{"formula": "Ir2SbAsSe2", "sg": "P2_1, monoclinic", "case": "-0.75% [001] uniaxial strain", "xc": "PBEsol", "min. optical phonon freq. at Γ (imag. as negative) [cm⁻¹]": 105.3, "mean electronic dielectric constant ε∞": 17.92, "n_avg (long-wavelength limit, mean over directions)": 4.234}
{"formula": "Mg2Zn3CdS2Se4", "sg": "P1", "xc": "PBEsol", "longitudinal wave velocity of the polycrystalline aggregate [km s⁻¹]": 4.479, "aggregate shear-wave velocity VS [km s⁻¹]": 2.196, "ΘD (elastic) [K]": 256.9}